Computed values

1. trigonal magnesium cadmium zinc sulfide (MgCd3Zn2S6) (P3m1): r2SCAN softest optical mode frequency at q = 0 (negative if unstable) 29.33 cm-1, mean phonon thermal conductivity κph at a temperature of 300 K 7.058 W/m·K, κ_lat ⊥ c at 300 K 8.317 W/m·K, direction-averaged lattice contribution to the thermal conductivity at 300 K with every element isotopically pure 7.311 W/m·K
2. MgFeGa (I4mm): PBEsol (remark: not the ground state) softest optical mode frequency at q = 0 (negative if unstable) 188.9 cm-1
3. orthorhombic sodium silver chloride (Na2AgCl3) (Immm), ε_biax = -2% in the (001) plane: PBE0 softest optical mode frequency at q = 0 (negative if unstable) 54.40 cm-1
4. orthorhombic Cs3S2Se2Ta (Fmm2): PBEsol softest optical mode frequency at q = 0 (negative if unstable) 34.75 cm-1, average ε∞ 3.876, orientationally averaged refractive index in the long-wavelength limit 1.969
5. rhombohedral cesium iridium selenide (CsIrSe2) (R-3m): PBEsol softest optical mode frequency at q = 0 (negative if unstable) 59.87 cm-1
6. triclinic selenium disulphide (P1): HSE06+D3 softest optical mode frequency at q = 0 (negative if unstable) 34.58 cm-1
7. trigonal AsGaInP (P3m1), ε_biax = +1.6% in the (10-10) plane: PBEsol softest optical mode frequency at q = 0 (negative if unstable) 33.47 cm-1
8. rock-salt indium(III) phosphide (Fm-3m), (110) biaxial strain, ε∥ = +1%, ε⊥ = 0: HSE06 softest optical mode frequency at q = 0 (negative if unstable) 128.3 cm-1
9. Nb4Mn (I4/m): HISS softest optical mode frequency at q = 0 (negative if unstable) 155.6 cm-1
10. rhombohedral SrAg2Ga intermetallic (R-3m), +0.8% [1-100] uniaxial strain: PBEsol softest optical mode frequency at q = 0 (negative if unstable) 46.33 cm-1
11. orthorhombic AlAu4Ca2GaMg2 (C222): HSE06 softest optical mode frequency at q = 0 (negative if unstable) 44.35 cm-1
12. monoclinic barium technetium hydride (Ba2TcH7) (Cm), +2.25% shear, axes [001] and [010]: PBEsol softest optical mode frequency at q = 0 (negative if unstable) 59.36 cm-1
13. orthorhombic AsGa2In2Sb3 (Pmm2), ε_biax = -1% in the (100) plane: SG4 softest optical mode frequency at q = 0 (negative if unstable) 31.76 cm-1
14. orthorhombic tin zinc selenide (SnZn4Se5) (Imm2), ε_biax = +0.5% in the (001) plane: PBEsol softest optical mode frequency at q = 0 (negative if unstable) 18.71 cm-1
15. trigonal scandium indium nitride (Sc2InN3) (P-3m1): r2SCAN softest optical mode frequency at q = 0 (negative if unstable) 124.2 cm-1, mean phonon thermal conductivity κph at a temperature of 300 K 14.06 W/m·K, κ_lat ⊥ c at 300 K 15.56 W/m·K, κL along the c axis at 300 K 11.05 W/m·K, direction-averaged lattice contribution to the thermal conductivity at 300 K with every element isotopically pure 14.08 W/m·K
16. monoclinic Cl2F2Mn (P2/c), under 4.5 GPa: r²SCAN+rVV10 softest optical mode frequency at q = 0 (negative if unstable) 93.10 cm-1
17. SnGeO4 (P2/c): r2SCAN softest optical mode frequency at q = 0 (negative if unstable) 155.2 cm-1, mean phonon thermal conductivity κph at a temperature of 300 K 21.33 W/m·K, direction-averaged lattice contribution to the thermal conductivity at 300 K with every element isotopically pure 22.00 W/m·K
18. VB2 (R-3m): PET-OMAD-S (machine-learned potential) softest optical mode frequency at q = 0 (negative if unstable) 292.9 cm-1
19. rhombohedral tantalum molybdenum nitride (Ta2MoN3) (R32): HISS softest optical mode frequency at q = 0 (negative if unstable) 183.4 cm-1
20. Au4Al3 (I4/mmm), +1.8% shear strain between [110] and [001]: EAM (force field) (remark: doubtful: it relaxed to a cell whose proportions differ from the given one's by over 8%) softest optical mode frequency at q = 0 (negative if unstable) 40.50 cm-1
21. half-Heusler GePdTi, ε_biax = +0.75% in the (110) plane: PBEsol softest optical mode frequency at q = 0 (negative if unstable) 203.5 cm-1
22. cubic IrCu7 intermetallic (Fm-3m): PBEsol softest optical mode frequency at q = 0 (negative if unstable) 99.62 cm-1, electron-phonon coupling constant λ 0.153, mean free path of electrons at 300 K 15.91 nm
23. Ni2AuZn3 (P4/mmm): PBEsol softest optical mode frequency at q = 0 (negative if unstable) 53.67 cm-1
24. orthorhombic Ge4MoSi4WZr2 (C222): PBEsol softest optical mode frequency at q = 0 (negative if unstable) 73.30 cm-1